Computed values

WC gives the (010) surface of NbW (Cmmm) (4.5 Å film) a DOS near E<sub>F</sub> (about ±0.2 eV) of 1.231 states/eV per atom.
HSE06 gives a (010)-oriented surface of monoclinic AuSn<sub>3</sub>Sb (P2<sub>1</sub>/c) (8.9 Å thick film) a DOS near E<sub>F</sub> (about ±0.2 eV) of 0.336 states/eV per atom.
LDA gives YAuSi (P-6m2) a DOS near E<sub>F</sub> (about ±0.2 eV) of 0.560 states/eV per atom and a mean Fermi velocity ⟨v<sub>F</sub>⟩ of 4.860 10⁵ m/s.
r2SCAN gives the (010) surface of Ti6O (Cmmm) (8.1 Å film) a DOS near E<sub>F</sub> (about ±0.2 eV) of 1.194 states/eV per atom.